{"compound": "NiPdAl2Pb2 intermetallic", "space_group": "P-4m2", "method": "vdW-DF3-opt2", "DOS near EF (about ±0.4 eV) [states/eV per atom]": 0.344}
{"compound": "MgCd2Se3 (magnesium cadmium selenide)", "space_group": "Imm2", "method": "DD-PBE0", "calculated largest energy gap near the Fermi level [eV]": 2.196, "calculated energy gap between occupied and unoccupied states [eV]": 2.196}
{"compound": "RbKCl2 (rubidium potassium chloride)", "space_group": "Fm-3m", "system": "(110) face, 8.1 Å thick film", "method": "DFT-r2SCAN", "CBM depth below vacuum [eV]": 0.78}
{"compound": "Mg3Cd3SeSTe4", "space_group": "Cm", "method": "DFT-PBEsol", "heat of formation [eV per atom]": -0.71}
{"compound": "MgZn3S3Se", "space_group": "P3m1", "system": "(11-20) surface, 7.8 Å film", "method": "DFT-r2SCAN", "VBM depth below vacuum [eV]": 6.30}
{"compound": "Pt2NiTe6 (platinum nickel telluride)", "space_group": "P-31m", "method": "DFT-PBEsol", "remark": "doubtful: two programs disagree under PBEsol", "heat of formation [eV per atom]": -0.31}
{"compound": "TaRh intermetallic", "space_group": "P4/mmm", "system": "(101) face, 18.2 Å thick film", "method": "HISS+SOC", "DOS near EF (about ±0.2 eV) [states/eV per atom]": 0.564}
{"compound": "Sc2Ni6Si (scandium nickel silicide)", "system": "(100) film, around 8 Å in thickness, indices relative to the ordered structure's axes", "method": "DFT-r2SCAN", "WF [eV]": 4.00}
{"compound": "Y4ScSe7 (yttrium scandium selenide)", "space_group": "Cm", "system": "selenium-site sulfur (site 5 of 7), substituted fraction x = 1/21", "method": "MS-PBEl", "remark": "doubtful: it includes the strain energy of another functional's geometry", "substitution energy [eV]": -0.29}
{"compound": "Ag3SbTe4", "space_group": "C2/m", "system": "neutral tellurium vacancy defect (next to 5 Ag and 1 Sb), calculated in a cell of 24 atoms", "method": "HISS", "DOS near EF (about ±0.4 eV) [states/eV per atom]": 0.364}
{"compound": "BaSr2Cu intermetallic", "space_group": "R3m", "method": "rVV10", "DOS near EF (about ±0.4 eV) [states/eV per atom]": 1.056}
{"compound": "TiCu2Ag2Al", "space_group": "Amm2", "method": "DFT (LDA)", "DOS near EF (about ±0.4 eV) [states/eV per atom]": 0.395}
{"compound": "Nb3In intermetallic", "space_group": "Pm-3n", "system": "indium-site vanadium, 12.5% V substitution", "method": "rev-vdW-DF2", "DOS near EF (about ±0.4 eV) [states/eV per atom]": 1.211}
{"compound": "NbCr2Mn3Ru6 intermetallic", "space_group": "C2/m", "method": "DFT-PBEsol", "DOS near EF (about ±0.4 eV) [states/eV per atom]": 0.955, "spin polarisation near the Fermi level [%]": 55.95, "largest on-site spin moment [μB]": 3.138, "excess enthalpy over a mechanical mixture of P4/mmm NbMnRu2 and P4/mmm CrMnRu2 [meV per atom]": 10.79}
{"compound": "BaAu2GeTe4", "space_group": "I222", "system": "germanium-site silicon, substituted fraction x = 1/4", "method": "PET-OMAD-S (machine-learned potential)", "remark": "doubtful: it relaxed to a cell whose proportions differ from the given one's by over 8%", "substitution energy [eV]": -0.05}
{"compound": "ZrBrCl", "space_group": "R3m", "system": "sheet, 3 layers", "method": "DFT (LDA)", "remark": "doubtful", "CBM depth below vacuum [eV]": 4.05}